Simulation summary

| formula | space group | theory | electronic density of states near the Fermi level (within about 0.4 eV) [states/eV per atom] |
|---|---|---|---|
| β-Ti3Au | Pm-3n, No. 223 | LDA | 1.149 |